Calculated properties

Task: estimate the revPBE result for rutile titanium dioxide in P4<sub>2</sub>/mnm, no. 136 ((001) biaxial strain, ε = +0.5%).
Answer: frequency of the lowest Γ-point optical mode (negative values denote imaginary frequencies) -148.1 cm⁻¹, average high-frequency dielectric constant 7.781 and zero-frequency electronic refractive index (directional average) 2.789
In experiments on unstrained TiO2 (rutile, P42/mnm), the electronic permittivity is 7 (single crystal, direction not clearly stated) and the refractive index is 2.903 (at 589 nm, higher of two principal indices).